DFT results

Within rev-vdW-DF2, CH2C(C)OH on Ir(100) is found to have a total net Bader charge summed over the adsorbate atoms of -0.27 e, a work function change upon adsorption at one adsorbate per 1.19 nm² of -0.47 eV and an ω_max of the adsorbate (harmonic) of 3444 cm^-1.
An O atom (bonded to 3 Ga; to 2 Ga and 1 Zn without the defect; 3.33 Å from the defect) at an O vacancy with two H 2.7 and 4.2 Å away (charge +2; as one H on metal and a hydroxyl; the missing O was bonded to 3 Ga; the metals nearest to the vacant site are Ga at 2.0 Å, Ga at 2.1 Å, Ga at 2.4 Å, Ga at 2.8 Å and Ga at 3.4 Å) in amorphous Ga-Zn oxide (Ga:Zn = 5:1) was studied in HSE06 on r2SCAN geometries (remark: such values missed their lab check; a learned potential made the glass), where its oxygen-17 quadrupolar coupling C_Q equals 5.37 MHz.
Within r2SCAN on HSE06 geometries, the H–La complex (H_i–La_Hf) in HZO (HfZrO4) in Pc (polar orthorhombic phase, Hf and Zr in alternate (001) planes, charge +1, spin 1/2, about C1 symmetry, nucleus: Zr with 7 O at 2.01 to 2.35 Å, 2.11 Å from the atom with the most spin) (remark: a lower, rearranged state exists; the isotropic part lacks core polarization; in a test radical the isotropic part was over 25% off the all-electron value) is found to have a ⁹¹Zr dipolar hyperfine term T (A∥ = a_iso + 2T) of 0.76 MHz.
the cleavage of the Si-N bond in Si(NHSiH3)2(NH2)-NHSiH3 (Si3N4 cluster model) by aqueous HF in the presence of HCl (3 additional explicit water molecules, 1 M preassociated etchant, associative pathway) was studied in LC-ωPBE-D3(BJ)/SMD//B3LYP-D4 (remark: this method missed its lab check; the change with temperature is unreliable; ωB97M-V's Si-N barriers are far below those from measured etch rates), where its per-bond log10 TST rate (rate in s⁻¹) for 1 M preassociated etchant at T = 80 °C equals 8.9.